[DFT (r2SCAN)] Al3Sn [#139], neutral V_Al (site 1 of 2), 32-atom cell, Al-rich growth conditions: formation energy = -0.33 eV
[DFT (PBEsol)] MgAgSb [#119], neutral H_i, +1.2% biaxial (001) strain, 24-atom supercell, elemental reference states: formation energy = 1.17 eV
[DFT (LDA)] ordered TaWGe0.5Si3.5 [#44], neutral V_Si (site 2 of 7), relative to the pure elements, supercell of 24 atoms (remark: doubtful: it includes the strain energy of another functional's geometry): formation energy = 3.49 eV
[DFT (PBE)] ordered Ge0.75Si0.25O2 [#71], neutral V_O (site 3 of 3), relative to the pure elements, supercell of 36 atoms: formation energy = 4.28 eV
[DFT (PBEsol)] RhNiAs [#129], neutral Rh_Ni, relative to the pure elements, supercell of 24 atoms: formation energy = 0.35 eV
[revPBE+D3(BJ)] BaPbSn2O6 [#38], neutral Pb_Sn, relative to the pure elements, supercell of 30 atoms (remark: doubtful: it includes the strain energy of another functional's geometry): formation energy = 3.09 eV
[WC] t-Te, neutral H_i, relative to the pure elements, supercell of 27 atoms (remark: doubtful: it includes the strain energy of another functional's geometry): formation energy = 1.25 eV
[DFT (PBEsol)] B1 ZrN, neutral V_Zr, 32-atom cell, N-rich growth conditions: formation energy = -0.30 eV
[PET-OMAD-S (machine-learned potential)] EuGe2-type CaSi2 [#164], neutral V_Ca, 27-atom cell, Ca-rich growth conditions: formation energy = 2.28 eV
[SCAN] Pb3Ti2SnO9 [#6], neutral V_Pb (site 3 of 3), relative to the pure elements, supercell of 30 atoms (remark: doubtful: it includes the strain energy of another functional's geometry): formation energy = 4.61 eV
[vdW-DF] KMgAs [#129], neutral V_K, relative to the pure elements, supercell of 24 atoms (remark: doubtful: it includes the strain energy of another functional's geometry): formation energy = 1.90 eV
[DFT (LDA)] Sn2GeSSe5 [#1], neutral Se_i, relative to the pure elements, supercell of 36 atoms: formation energy = 0.67 eV
[SevenNet-0 (machine-learned potential)] cubic CdF2, neutral Cu_i, 24-atom cell, F-rich growth conditions: formation energy = 2.22 eV
[DFT (PBEsol)] LiGaTe2 [#115], neutral Te_i, relative to the pure elements, supercell of 32 atoms: formation energy = 1.06 eV
[PET-OMat-S (machine-learned potential)] TiNi2Al3 [P-3m1], neutral Al vacancy (next to 6 Al and 6 Ni), 24-atom cell, from the pure elements: formation energy = 2.00 eV
[r²SCAN+D3(BJ)] NbWS3Se [#1], neutral V_S (site 6 of 6), relative to the pure elements, supercell of 24 atoms: formation energy = 3.40 eV